formula	system	functional	remark	log₁₀ k_uni,tot (s⁻¹), upper bound for one-step decomposition at T = 100 °C	log₁₀ k_uni,tot (s⁻¹), upper bound for one-step decomposition at T = 200 °C	log₁₀ k_uni,tot (s⁻¹), upper bound for one-step decomposition at T = 300 °C	log₁₀ k_uni,tot (s⁻¹), upper bound for one-step decomposition at T = 400 °C
gaseous Ni(PF3)4	at 10 Pa with 100 Pa N2 as the bath gas	unimolecular rate theory on ωB97M(2)//PBE0-D3(BJ)	the same calculation in ωB97M-V missed its lab check on main-group rates	-6.4	-0.8	2.8	5.3